Calculated properties

We ran DD-RSH-CAM on Si on Ga's site in zinc-blende GaSb (F-43m) and found that its d<sub>NN</sub>(Si–Sb) at q = +1 is 2.60 Å and its Δr(Si) from the lattice site, q = +1 is 0.00 Å.